crystal  space group  theory  result
AgCoNiSb₄  C2/m  DFT (PBEsol)  average distance d_avg from Co to the 8 nearest atoms 2.663 Å; average distance d_avg from Ni to the 8 nearest atoms 2.683 Å
Co₂IrMo₂Si₄  Cm  DFT (r2SCAN)  average distance d_avg from Co to the 8 nearest atoms 2.380 Å; average distance d_avg from Ir to the 8 nearest atoms 2.487 Å